- ordered GaP$_{0.4}$As$_{0.6}$(11$\bar{2}$0) surface (R3m, no. 160), 8.0 Å film: LDA electron affinity 4.1 eV
- Sr$_2$TiTaO$_6$ (strontium titanium tantalum oxide) (P4/mmm, no. 123), neutral H$_\text{i}$, 30-atom cell: PBE electronic density of states near the Fermi level (within about 0.4 eV) 0.251 states/eV per atom
- dibarium nitride(11$\bar{2}$0) surface (R$\bar{3}$m, no. 166), 7.9 Å film: LDA (remark: doubtful) electronic density of states near the Fermi level (within about 0.2 eV) 0.161 states/eV per atom
- Sc3InN4 (P4/mmm), C substituting for N (next to 1 In and 5 Sc), 1 in 16: PBEsol (remark: doubtful: the moment doesn't fit the electron count, so bands are partly filled on this k-mesh) net spin magnetisation per cell 0.673 μ_B, max. atomic spin moment m$_s$ 0.175 μ_B
- Zr$_3$NbTi$_4$Si$_8$ (zirconium niobium titanium silicide) (Pmm2, no. 25): LDA (VWN) electronic density of states near the Fermi level (within about 0.4 eV) 0.589 states/eV per atom
- Ga$_3$Se$_2$S (Cm, no. 8), isolated sheet, 1 layer: PBE+D3(BJ) (remark: doubtful) electron affinity 3.9 eV
- SiSbAsO$_7$ (P6$_3$, no. 173): PBEsol heat of formation -1.4 eV/atom
- Cu$_2$Zn intermetallic (Cmcm, no. 63): WC calculated energy band gap 0.0 eV